Sc₂RuGa₂ intermetallic [C2/m] by DFT-r2SCAN => absorption of a small sphere in water (400 to 700 nm) 15 μm²/μm³, absorption of a small sphere in water (700 to 1350 nm) 4.5 μm²/μm³
V₂AuGa intermetallic [P4/nmm] by DFT-r2SCAN => wavelength (dip in reflectance) 650 nm, reflectance (dip in reflectance) 49 %
lanthanum indium germanide (La₄InGe) [C2/c] by DFT-r2SCAN => formation energy -0.6 eV per atom
calcium copper antimonide (Ca₂Cu₆Sb₅) [I4/mmm] by DFT-r2SCAN => volume 21 Å³ per atom
NbCo₂Rh intermetallic [P4/mmm] by DFT-r2SCAN => log moment slope with log volume 2.03, hydrostatic bulk modulus 206 GPa
Ge₄Mn₂O₁₂Zr [P4/nbm] by r2SCAN+U => mean Bader charge (Mn) 1.58 e, mean Bader charge (Zr) 2.76 e, mean Bader charge (Ge) 2.50 e, mean Bader charge (O) -1.33 e
magnesium zinc manganese oxide (MgZn₂MnO₄) [I-42m] by r2SCAN+U => volume 12 Å³ per atom
C₁₄H₁₇NO [P-1] by r2SCAN+rVV10 => mean Bader basin volume (C) 9.7 Å³, mean Bader basin volume (H) 6.2 Å³, mean Bader basin volume (O) 15.3 Å³, mean Bader basin volume (N) 13.2 Å³